First-principles data

a-InGaZnO (In:Ga:Zn = 1:4:1), Zn atom (bonded to 4 O; 3.38 Å from the defect) at an O vacancy holding one H (charge +1; as H on metal; the missing O was bonded to 1 In and 2 Ga; nearest metals Ga at 1.7 Å, Ga at 1.9 Å, In at 2.2 Å, Ga at 3.4 Å and In at 3.4 Å); r2SCAN meta-GGA (remark: not checked against measurements; a learned potential made the glass; without the cell's charged background, about 0.2 eV higher per unit of positive charge; with the core hole its sign may differ); initial-state Zn 1s binding energy relative to the average for zinc in the defect-free film: 0.37 eV; Zn 1s BE shift (initial state only, same atom, defective minus pristine): -0.02 eV
amorphous InGaZnO4 of low density (5.24 g/cm³), Zn atom (bonded to 4 O; 3.34 Å from the defect) at an O vacancy (charge 0; the missing O was bonded to 2 In and 2 Zn; nearest metals In at 1.5 Å, Zn at 2.3 Å, In at 2.3 Å, Zn at 3.3 Å and Ga at 3.4 Å); r2SCAN meta-GGA (remark: not checked against measurements; a learned potential made the glass; with the core hole its sign may differ); initial-state Zn 1s binding energy relative to the average for zinc in the defect-free film: 0.19 eV; Zn 1s BE shift (initial state only, same atom, defective minus pristine): 0.54 eV
a-InGaZnO (In:Ga:Zn = 3:1:2), Zn atom (bonded to 4 O; 3.89 Å from the defect) at interstitial H (charge -1; as H on metal; nearest metals In at 1.8 Å, Ga at 2.2 Å, Zn at 2.3 Å, In at 3.1 Å and In at 3.3 Å); r2SCAN meta-GGA (remark: not checked against measurements; a learned potential made the glass; usually not the lowest form at this charge; without the cell's charged background, about 0.2 eV higher per unit of positive charge; with the core hole its sign may differ); initial-state Zn 1s binding energy relative to the average for zinc in the defect-free film: -0.07 eV; Zn 1s BE shift (initial state only, same atom, defective minus pristine): -0.22 eV
a-InGaZnO (In:Ga:Zn = 1:1:4), Zn atom (bonded to 4 O; 3.70 Å from the defect) at an O vacancy (charge +2; the missing O was bonded to 1 In, 1 Ga and 1 Zn; nearest metals Ga at 1.9 Å, In at 2.1 Å, Zn at 2.3 Å, Zn at 3.2 Å and Zn at 3.3 Å); r2SCAN meta-GGA (remark: not checked against measurements; a learned potential made the glass; includes a lasting rearrangement of the glass; without the cell's charged background, about 0.2 eV higher per unit of positive charge; with the core hole its sign may differ); initial-state Zn 1s binding energy relative to the average for zinc in the defect-free film: -0.22 eV; Zn 1s BE shift (initial state only, same atom, defective minus pristine): -0.16 eV
amorphous In-Ga-Zn oxide (In:Ga:Zn = 2:1:1), Zn atom (bonded to 5 O; 3.73 Å from the defect) at an O vacancy holding one H (charge +1; as H on metal; the missing O was bonded to 2 Ga and 1 Zn; nearest metals Ga at 1.9 Å, Zn at 1.9 Å, Ga at 2.4 Å, Ga at 2.4 Å and Ga at 3.4 Å); r2SCAN meta-GGA (remark: not checked against measurements; a learned potential made the glass; without the cell's charged background, about 0.2 eV higher per unit of positive charge; with the core hole its sign may differ); initial-state Zn 1s binding energy relative to the average for zinc in the defect-free film: 0.21 eV; Zn 1s BE shift (initial state only, same atom, defective minus pristine): 0.06 eV
gallium zinc oxide (amorphous, 1 Ga per 2 Zn), Zn atom (bonded to 4 O; 1.61 Å from the defect) at an O vacancy (charge +2; the missing O was bonded to 2 Ga and 2 Zn; nearest metals Zn at 1.6 Å, Zn at 2.1 Å, Ga at 2.4 Å, Ga at 2.9 Å and Zn at 3.1 Å); r2SCAN meta-GGA (remark: not checked against measurements; a learned potential made the glass; includes a lasting rearrangement of the glass; without the cell's charged background, about 0.2 eV higher per unit of positive charge; with the core hole its sign may differ); initial-state Zn 1s binding energy relative to the average for zinc in the defect-free film: 0.55 eV; Zn 1s BE shift (initial state only, same atom, defective minus pristine): 0.32 eV
a-InGaZnO (In:Ga:Zn = 1:3:6), Zn atom (bonded to 4 O; to 3 O without the defect; 2.63 Å from the defect) at interstitial H (charge -1; as a hydroxyl; nearest metals Zn at 2.5 Å, Zn at 2.6 Å, Zn at 2.7 Å, Ga at 2.8 Å and Ga at 2.8 Å); r2SCAN meta-GGA (remark: not checked against measurements; a learned potential made the glass; metals trap two of the electrons, and in HSE06 such forms are almost never as stable as charge +1; without the cell's charged background, about 0.2 eV higher per unit of positive charge; with the core hole its sign may differ); initial-state Zn 1s binding energy relative to the average for zinc in the defect-free film: 0.20 eV; Zn 1s BE shift (initial state only, same atom, defective minus pristine): -0.85 eV
indium zinc oxide (amorphous, 1 In per 5 Zn), Zn atom (bonded to 4 O; 2.57 Å from the defect) at interstitial H (charge +1; as a hydroxyl; nearest metals Zn at 2.5 Å, Zn at 2.5 Å, Zn at 2.5 Å, Zn at 2.6 Å and Zn at 2.7 Å); r2SCAN meta-GGA (remark: not checked against measurements; a learned potential made the glass; without the cell's charged background, about 0.2 eV higher per unit of positive charge; with the core hole its sign may differ); initial-state Zn 1s binding energy relative to the average for zinc in the defect-free film: 0.01 eV; Zn 1s BE shift (initial state only, same atom, defective minus pristine): 0.43 eV
a-InGaZnO (In:Ga:Zn = 1:1:2), Zn atom (bonded to 4 O; 3.05 Å from the defect) at interstitial H (charge -1; as H on metal; nearest metals Zn at 1.7 Å, Ga at 1.7 Å, Zn at 2.9 Å, Zn at 3.0 Å and In at 3.3 Å); r2SCAN meta-GGA (remark: not checked against measurements; a learned potential made the glass; usually not the lowest form at this charge; includes a lasting rearrangement of the glass; without the cell's charged background, about 0.2 eV higher per unit of positive charge; with the core hole its sign may differ); initial-state Zn 1s binding energy relative to the average for zinc in the defect-free film: 0.03 eV; Zn 1s BE shift (initial state only, same atom, defective minus pristine): 0.17 eV
amorphous In-Ga-Zn oxide (In:Ga:Zn = 4:2:3), Zn atom (bonded to 4 O; 3.12 Å from the defect) at an O vacancy (charge 0; the missing O was bonded to 1 In, 1 Ga and 1 Zn; nearest metals Ga at 1.6 Å, Zn at 1.7 Å, In at 2.3 Å, In at 3.0 Å and Zn at 3.1 Å); r2SCAN meta-GGA (remark: not checked against measurements; a learned potential made the glass; with the core hole its sign may differ); initial-state Zn 1s binding energy relative to the average for zinc in the defect-free film: 0.06 eV; Zn 1s BE shift (initial state only, same atom, defective minus pristine): 0.02 eV
amorphous In-Ga-Zn oxide (In:Ga:Zn = 5:1:6), Zn atom (bonded to 3 O and 1 H; to 4 O without the defect; 1.88 Å from the defect) at an O vacancy holding one H (charge -1; as H on metal; the missing O was bonded to 1 In, 1 Ga and 1 Zn; nearest metals Ga at 1.8 Å, Zn at 2.1 Å, In at 2.7 Å, In at 3.0 Å and Zn at 3.0 Å); r2SCAN meta-GGA (remark: not checked against measurements; a learned potential made the glass; it may ionize in a larger cell; metals trap two of the electrons, and in HSE06 such forms are almost never as stable as charge +1; includes a lasting rearrangement of the glass; without the cell's charged background, about 0.2 eV higher per unit of positive charge; with the core hole its sign may differ); initial-state Zn 1s binding energy relative to the average for zinc in the defect-free film: 0.60 eV; Zn 1s BE shift (initial state only, same atom, defective minus pristine): 0.91 eV